DFT results

When K₂NaAlO₃ (Cmme, No. 67) (site: K) is calculated with r²SCAN+U ΔSCF, scaled to measurement, the est. lowest Eu(II) 4f-to-5d transition energy in absorption is 2.48 eV.

We ran r2SCAN on Zn₂ScNbN₄ (Pm, No. 6) and found that its calculated band gap is 1.68 eV.

When Ge, doped with 10^20.45 cm⁻³ Ga, grown at 900 °C is calculated with our DFT code (r²SCAN), the base-10 logarithm of the hole concentration per cm³ is 20.45 and the log10 of the solubility limit in cm⁻³ is 20.94.

When the KYNi₄Ge₄(001) surface (P4/mmm, No. 123) (another cut, no spin) is calculated with r2SCAN, the E_surf is 0.62 J m-2.

When LiAlSi₂N₄ (I4̄2m, No. 121) is calculated with r2SCAN, the net magnetization is 0.00 μ_B/atom.

When the 2H-copper aluminum oxide(101̄0) surface is calculated with r2SCAN, the E_vac − E_VBM (slab's XC functional) is 5.26 eV and the E_vac − E_CBM with the slab's XC functional is 3.01 eV.

When the (210) surface of Y2MgNi2 (P4/mbm) (no spin) is calculated with r2SCAN, the E_surf is 1.29 J m-2.

When Tl-doped SnO (10^18.3 cm⁻³) grown at 610 °C with an anion share of 1 is calculated with VASP (PBEsol) (remark: in holes, at the solubility limit), the log₁₀ of the upper limit on doping in cm⁻³ is 19.88.

When YInSe2 (R-3m) is calculated with HSE06, the calculated direct gap E_g^dir is 2.06 eV.

When Ba₂BiNbO₆ (Fm3̄m, No. 225) is calculated with r2SCAN, the formation enthalpy is -2.69 eV/atom.

When Pm₂SnI₂ (R3̄m, No. 166) is calculated with HSE06 (remark: 4f levels left out), the calculated band gap is 0.24 eV.

When GaP containing 2×10¹³ Be atoms/cm³ and strained by +0.55% is calculated with effective-mass theory with HSE06 parameters and dopant level, in ionisation statistics, the T_freeze-out is 54.5 K.

When BaZnOS (barium zinc oxysulfide) (P6₃mc, No. 186) is calculated with r2SCAN, the calculated band gap is 2.88 eV. In the lab, BaZnOS (orthorhombic) shows a band gap of 3.9 eV.

When alpha-quartz-type GaAsO4 (P3121) is calculated with r²SCAN+rVV10, the net magnetization is 0.00 μ_B/atom.

We ran r²SCAN+rVV10 on InAlF6 (R-3) and found that its net magnetization is 0.00 μ_B/atom.

We ran PET-MAD on the MoNi₃Ge₄(101) surface (Pm, No. 6) and found that its E_TS for H₂ dissociation (relaxed and evaluated with an ML potential) is -0.19 eV, its ΔE_ads of undissociated H₂ (relaxed and computed with an ML potential) is -0.46 eV and its co-adsorption energy of neighbouring H₂ fragments from a machine-learning interatomic potential at its own optimised geometries is -0.52 eV.

We ran r²SCAN+rVV10 on Li₂WS₄ (I4̄2m, No. 121) and found that its net magnetization is 0.00 μ_B/atom.

We ran r2SCAN on LaPtTl (P6̄2m, No. 189) and found that its cell volume per atom is 24.6 Å³/atom.

When Th₂Zn (I4/mcm, No. 140) is calculated with PBE, the net magnetization is 0.00 μ_B/atom.

When the SmPdSb₂(001) surface (P4/nmm, No. 129) is calculated with RPBE, the adsorption energy of CH₃ calculated with the RPBE functional is 0.91 eV, the C adsorption energy (RPBE) is 3.82 eV and the RPBE adsorption energy difference ΔE_C − ΔE_CH₃ is 2.90 eV.

We ran PBEsol on Sr₂Pd₆B (Fm3̄m, No. 225) and found that its calculated band gap is 0.00 eV.

We ran r2SCAN on Cs₂Al₂O(PO₄)₂ (P1̄, No. 2) and found that its net magnetization is 0.00 μ_B/atom.

We ran HSE06 with charge correction, with the valence edge from PBE+U shifted to HSE06 on 4-nm-thick Be-doped Ga₂₃In₁₃N₃₆ and found that its transition level referenced to the VBM is 0.7419 eV.

When TaNb₄Te₂S₂ (Cm, No. 8) is calculated with r2SCAN, the theoretical density is 8.41 g/cm^3, the E_compound − E_competing phases is 55 meV/atom, the E_coh per atom is 5.59 eV/atom and the Fermi-level density of states is 0.52 per eV per atom.

We ran r²SCAN+D4 on the (112̄3) facet of BN (boron nitride) (P6̄m2, No. 187) and found that its E_surf is 3.54 J m-2.

We ran r²SCAN ΔSCF with a full core hole on a surface of H₃C–Si–NH–Si(O)(O)–CH₃ dimers subjected to a strain of +2% and found that its O 1s XPS peak shift is -0.62 eV and its right-atom Si 2p core level shift is 2.66 eV.

We ran HSE06+D3 on PbReO₄Cl (Pmn2₁, No. 31) and found that its net magnetization is 0.00 μ_B/atom.

When ZnTe, doped with 10^18.9 cm⁻³ P and 10^17.5 cm⁻³ S, grown at 900 °C with anion share 0.5 is calculated with VASP (PBEsol with hybrid band edges), the base-10 logarithm of the hole concentration per cm³ is 18.90, the log10(compensating charge concentration [cm^-3]) is 16.27 and the dopant chemical potential relative to saturation is -0.0106 eV.

When TiSe₃ (titanium triselenide) (P2₁/m, No. 11) is calculated with vdW-DF-cx, the theoretical density is 5.74 g/cm^3, the E_compound − E_competing phases is 4 meV/atom and the Fermi-level density of states is 0.29 per eV per atom.

When the (0001) surface of BaLa2Au3Ge3 (P-6m2) (another cut) is calculated with PBE, the E_surf is 0.87 J m-2.

When Ti2CCl2 (R-3m) is calculated with rev-vdW-DF2, the cell volume per atom is 15.4 Å³/atom.

When Ti₅AlSb₂ (I4/mcm, No. 140) is calculated with r2SCAN, the theoretical density is 5.95 g/cm^3, the E_compound − E_competing phases is -33 meV/atom, the E_coh per atom is 4.58 eV/atom and the Fermi-level density of states is 0.69 per eV per atom.